Simulation summary

Cs2GeI2Cl2 (space group Cmcm, no. 63); r²SCAN+rVV10; density: 3.99 g/cm³; cohesive energy: 3.10 eV/atom